First-principles data

* Fd-3m PrMg2(110) on Cc Cu2SiS3(010): r2SCAN+rVV10 (remark: this method failed a lab check: work of separation) work of separation 2.06 J/m²
* crystalline Cr3Zr gate on amorphous HfO2, with 7 interfacial O atoms per nm²: r²SCAN (remark: a learned potential made the glass; this method failed its lab check) effective work function 3.834 eV
* trigonal Si3N4(10-10) covered by AgGaTe2(101): r2SCAN+rVV10 work of separation 1.14 J/m², shortest distance across 1.85 Å, interface dipole -0.10 eV
* C2/m Ga2O3(100) on P42/mnm MgF2(100): r2SCAN+rVV10 work of separation 0.91 J/m², shortest distance across 1.93 Å, interface dipole -1.15 eV
* rhombohedral Ga2O3(10-11) on a KLaTe2(10-14) substrate: r2SCAN+rVV10 with HSE06 band edges valence offset (film less substrate) -3.08 eV, conduction offset (film less substrate) -0.41 eV
* Ti2AlC contact to Si(100): r2SCAN with HSE06 band edges (remark: this method failed its lab check) electron barrier 0.29 eV, hole barrier 0.83 eV
* film of amorphous Zn0.7Al0.3O1.15 on GaN: dielectric-dependent PBE0 (remark: a learned potential made the glass) calculated insulator gap 4.452 eV
* 1L SnO contacted by Cu(110): r2SCAN+rVV10 with HSE06 band edges (remark: this method failed a lab check: a barrier's change between two contacts, against spectra) electron barrier 1.624 eV, hole barrier 2.364 eV
* crystalline Ti3Au on amorphous HfO2: r2SCAN with HSE06 band edges (remark: a learned potential made the glass; doubtful) hole barrier 4.377 eV
* La2Hf2O7(110) on an As2Se3(010) substrate: r2SCAN+rVV10 with HSE06 band edges valence offset (film less substrate) -1.07 eV, conduction offset (film less substrate) 2.87 eV
* Mo3Al2C(100) covered by IrO2(110): r2SCAN+rVV10 work of separation 3.78 J/m², shortest distance across 1.42 Å, contact potential 1.69 eV
* ThO2(111) covered by TaVO5(010): r2SCAN+rVV10 work of separation 1.23 J/m², shortest distance across 1.76 Å, interface dipole 1.64 eV
* CdSe/ZnTe heterojunction, pseudomorphic on GaSb(001): HSE06 + SOC electron barrier from the first layer into the second 1.350 eV, hole barrier from the first layer into the second -0.780 eV, calculated first layer's gap 1.388 eV, calculated second layer's gap 1.959 eV [lab value: the interface of ZnTe with CdSe: valence band offset = 0.64 eV (in size); the interface of ZnTe with CdSe (zincblende): conduction band offset = 1.22 eV (in size, film, type II alignment, x-ray photoelectron spectroscopy)]
* Co(0001) on NaCl(110) (rock salt structure): r2SCAN+rVV10 with HSE06 band edges electron barrier 2.40 eV
* NiAl(110)/V-terminated aluminium diboride-structured VB2(0001): r2SCAN+rVV10 work of separation 4.42 J/m², work of adhesion (at most twice the metal's surface energy) 4.00 J/m², contact angle 0 degrees, spacing 2.11 Å
* CuZn contact to InP(100): r²SCAN interface energy 0.86 J/m²